Q: What does GGA-PBEsol give for Ti5VC6 (010) (space group C2/m, No. 12) (13.6 Å thick film)?
A: The work function is 3.7 eV.

Q: What does GGA-PBEsol give for a neutral missing iodine atom in a sheet of YCI (24 atoms per supercell) (remark: doubtful)?
A: The work function is 4.6 eV.

Task: estimate the GGA-PBEsol result for the (010) surface of MnP-type PdGe (space group Pnma) (7.2 Å film).
Answer: work function 4.6 eV

Task: estimate the GGA-PBE result for a (10-10) film of HfSi (about 13 Å thick, with Al for the outermost Si).
Answer: work function 4.1 eV

Q: What does PBE+D3(BJ) give for the (010) surface of GeSiC (space group Imm2) (5.1 Å film)?
A: The work function is 5.1 eV.

Task: estimate the LDA result for a two-dimensional structure of BiNbSe4.
Answer: work function 5.7 eV

Task: estimate the GGA-PBE result for CoPd (11-20) (space group R-3m, No. 166) (4.0 Å thick film).
Answer: work function 4.6 eV

Q: What does GGA-PBE give for GaAl5 (100) (space group C2/m, No. 12) (18.1 Å thick film)?
A: The work function is 4.4 eV.

Q: What does GGA-PBE give for the (11-20) surface of trigonal BaSi2 (space group P-3m1) (8.2 Å film)?
A: The work function is 3.1 eV.

Q: What does GGA-PBEsol give for the (001) surface of rock-salt ScBi (space group Fm-3m) (5.9 Å film)?
A: The work function is 4.2 eV.

Task: estimate the LDA result for a sheet of Zn3SiSe (space group P3m1) (2 layers) (remark: doubtful).
Answer: work function 4.8 eV

Task: estimate the LDA result for a thin (100)-oriented layer of W3Ge2Si4 (thickness ≈ 12 Å, indexed as {112} in the underlying tetragonal cell, Pt substituted for the outermost Si).
Answer: work function 4.9 eV

Task: estimate the MS2 result for a two-dimensional structure of NbSSe (space group R3m, No. 160) (1-layer slab) (remark: doubtful).
Answer: work function 5.7 eV

Task: estimate the GGA-PBE result for L12 Ni3Pt (111) (8.4 Å thick film).
Answer: work function 5.2 eV

Q: What does GGA-PBE give for Bi-I (0001) (7.7 Å thick film)?
A: The work function is 4.2 eV.
When Bi (R-3m) is measured, the work function is 4.22 eV (relatively uncertain value, photoemission).

Task: estimate the GGA-PBEsol result for MnAu2 (110) (space group I4/mmm, No. 139) (9.4 Å thick film).
Answer: work function 4.8 eV

Q: What does GGA-PBEsol give for Ru3Ag (110) (space group P4/mmm, No. 123) (3.8 Å thick film)?
A: The work function is 4.9 eV.

Task: estimate the revPBE result for NiSiAs (110) (space group F-43m, No. 216) (3.9 Å thick film).
Answer: work function 4.5 eV

Q: What does GGA-PBEsol give for theta-TaN (11-20) (space group P-6m2, No. 187) (8.8 Å thick film)?
A: The work function is 4.5 eV.
Measurements on TaN (phase not stated) find a work function of 4.3 eV (film, approximate, gate metal).

Task: estimate the GGA-PBE result for B20 NiSi (001) (space group P213, No. 198) (8.9 Å thick film).
Answer: work function 4.7 eV
In experiments on NiSi (Pnma), the work function is 4.84 eV (approximate value).

Task: estimate the LDA result for a two-dimensional structure of MoSeTe (space group R3m, No. 160) (number of layers: 4) (remark: doubtful).
Answer: work function 5.6 eV

Q: What does optB88-vdW give for TaAs2 (001) (space group C2/m, No. 12) (6.7 Å thick film)?
A: The work function is 5.2 eV.

Q: What does PW91 give for RuO2 (110) (space group I41/amd, No. 141) (4.0 Å thick film)?
A: The work function is 4.7 eV.
Measurements on RuO2 (P42/mnm) find a work function of 5 eV (approximate, electrode).

Q: What does r²SCAN give for TiGe2 (010) (space group Immm, No. 71) (3.5 Å thick film)?
A: The work function is 4.8 eV.